La2UTc2 (C2/c), (11-1) surface
functional: r2SCAN+rVV10
E_vac − EF: 3.0 eV